First-principles data

At the LDA level, LaAlSeS (Pm, No. 6) (remark: doubtful: the gap is so narrow that the bands may be inverted) shows a CBM effective mass of 0.44 m0.

According to optB88-vdW, Cs2CaH2F2 (I4/mmm) has a CBM effective mass of 0.56 m0.

According to GGA-PBEsol, CuZnScSe3 (Cm, No. 8) has a CBM effective mass of 0.30 m0.

According to GGA-PBEsol, CaLa2TiO6 (R3, No. 146) (remark: doubtful) has a CBM effective mass of 2.70 m0.

At the GGA-PBEsol level, InGaAlAs3 (C2221, No. 20) shows a CBM effective mass of 0.04 m0.

At the HLE16 level, Cd2Hg3Te5 (I-4m2, No. 119) shows a CBM effective mass of 0.04 m0.

According to HLE17, Ac4N2O2BrCl (C222, No. 21) has a CBM effective mass of 0.51 m0.

According to BEEF-vdW, ScFBrI (R3m, No. 160) (remark: doubtful) has a CBM effective mass of 1.50 m0.